[DFT-LDA] SnTiBa2O6 in No. 225, at a pressure of 3 GPa: volume = 12.7 Å³ per atom
[PBE+U] VInRb2F6 in No. 2: volume = 19.2 Å³ per atom